Formula & Space group & Functional & Result \\
\hline
Cl$_{2}$Cs$_{2}$F$_{4}$U & C2/m & r2SCAN+U & valence band edge splitting ΔE$_{v}$ between spin channels 2.33 eV; E$_{CBM}$(opposite spin) − E$_{CBM}$ 0.58 eV \\
NSbSr$_{4}$Te & Cmcm & r2SCAN+rVV10 & bandgap pressure coefficient α$_{P}$ -69.2 meV/GPa; calculated volume deformation potential of the band gap a$_{V}$ 3.02 eV; calculated derivative of the smallest direct gap with respect to ln V 2.84 eV; K 43.6 GPa \\
Ho$_{5}$Ir$_{4}$Si$_{10}$ & P4/mbm & r²SCAN & Fermi-level density of states 0.35 per eV per atom \\
FeO$_{7}$SbSr$_{3}$ & I4mm & r2SCAN+U & Fe spin moment magnitude (with SOC) 3.86 Bohr magnetons \\
RuTi$_{2}$Zr & P4/mmm & r²SCAN & cell volume per atom 17 A^3/atom \\
Be$_{12}$Pt & I4/mmm & r²SCAN & Fermi-level density of states 0.13 per eV per atom \\
La7Ag & Fm-3m & r²SCAN & lanthanum 5d density of states at the Fermi energy per eV per lanthanum atom 1.08; lanthanum 4f density of states at the Fermi energy per eV per lanthanum atom 0.12; silver 4d density of states at the Fermi energy per eV per silver atom 0.10 \\
BiCl$_{4}$I & C2/c & r2SCAN shifted to the HSE06 gap + SOC & refractive index in the long-wavelength limit 2.16; electronic part of the relative permittivity (ε$_{el}$) 4.65; refractive index at a wavelength of 589 nm 2.32; long-wavelength birefringence 0.400; birefringence (λ = 589 nm) 0.460; E$_{onset}$ (direct absorption, α = 1/μm) 2.59 eV \\